First-principles data

Compound & System & Theory & Remark & Result \\
\hline
interstitial Li in amorphous TaC & relaxed from the largest voids, mean over sites & RPBE on r²SCAN geometries & the same calculation in r2SCAN missed its lab check; a learned potential made the glass; the glass settled further at some sites; an estimate, as the glass settled further at some sites; single hops understate the barrier to diffusion & solution energy at the easiest hop's saddle (against bulk Li) 0.73 eV \\
a free-standing (110) film of 6 cation layers cut from rutile (P42/mnm) TiO2 & 2×1 cell, bare, doped with 1 Al for Ti and 1 interstitial H per 38 Å² cell, dopants in the outermost cation layer & PBEsol on r²SCAN+rVV10 geometries & not checked against measurements & solution energy (taking up corundum and H2O and giving off rutile TiO2) -0.058 eV per Al; change on doping in the vacuum-level step (face near the dopants minus far face) -0.85 eV \\
(001)-oriented anatase TiO2 after surface hydroxylation (4.7 × 10¹⁴ terminal OH groups/cm²) & Ti atom (in Cl3Ti; bonded to 3 Cl, and to 2 O of the surface) of the adsorbed product of the step O-H* + TiCl4 → O-TiCl3* + HCl, coverage 0.78 per nm² & r²SCAN ΔSCF on r²SCAN+rVV10 geometries & its lab check passed, but had no case like this; the real surface's full reconstruction is left out; the product may have lower forms; less sure for a transition metal in a compound & core-level Ti 2p3/2 binding-energy shift (relative to the substrate's own line) -0.43 eV; initial-state part of the Ti 2p3/2 shift (relative to the substrate's own line) -0.68 eV; final-state (screening) part of the Ti 2p3/2 shift (relative to the substrate's own line) 0.25 eV \\
gaseous RuHCl3 & name: trichlorohydridoruthenium & binary-encounter-Bethe (BEB) theory on G0W0 levels//ωB97X-D3(BJ) & not checked against measurements; a ground state's spin is unsure & peak total electron-impact ionization cross section 16.1 Å²; electron energy at the peak of the ionization cross section 72 eV \\
gaseous 4-NCC6H4NH2 & name: 4-aminobenzonitrile & binary-encounter-Bethe (BEB) theory on G0W0 levels//ωB97X-D3(BJ) & not checked against measurements & electron-impact ionization rate coefficient (Maxwellian electrons, kT = 2 eV) 5.6e-16 m³/s; electron-impact ionization rate coefficient (Maxwellian electrons, kT = 3 eV) 4.1e-15 m³/s; electron-impact ionization rate coefficient (Maxwellian electrons, kT = 5 eV) 2.5e-14 m³/s; electron-impact ionization rate coefficient (Maxwellian electrons, kT = 10 eV) 1.3e-13 m³/s \\
Si(110) with one H bonded to every outermost Si atom & etch step (*Si)(*SiH)2Si(OH) + OH(g) → (*SiH)2Si(OH)2 + *Si• (OH• breaking the Si-Si back bond), 1.25 nm² cell & r²SCAN+rVV10 & not checked against measurements & reaction energy (from the separated reactants to the product) -2.52 eV \\
Lu on W's site in free-standing monolayer 2H-WSe2 & - & r²SCAN+rVV10 & such values missed their lab check & transition level above valence band (-1/-2) 1.63 eV; transition level below conduction band (-1/-2) 0.07 eV; transition level relative to the vacuum level (-1/-2) -3.71 eV \\
β-phase Ga2O3 (C2/m) doped on O sites to Se/(Se + O) = 1.11 at.% (6.3×10²⁰ Se atoms/cm³) & periodic array of neutral dopants, site beside 3 Ga (1 of them tetrahedral), at the undoped r2SCAN lattice, no spin-orbit coupling & LAK on r²SCAN geometries & the same calculation in HSE06 missed its lab check; other states lie between the host-like edges & calculated change in the band gap on doping (between the host-like band edges) 0.118 eV \\